crystal  symmetry  system  method  result
ordered InAs0.8Sb0.2  Imm2, #44  -  r2SCAN  enthalpy of formation -0.4 eV per atom
Sn5HgSe6  C2/m  Ag substituting for Sn (site 1 of 3), 1 in 15  HSE12s  electronic density of states near the Fermi level (within about 0.4 eV) 0.214 states/eV per atom
Ge2Si5  C2/m, #12  -  HSE06  cell volume per atom 21 Å³ per atom
Sn3Pd2Ca3  C2/m, #12  (010) face, d_slab = 11.5 Å  HSE12s  calculated bandgap energy 0.0 eV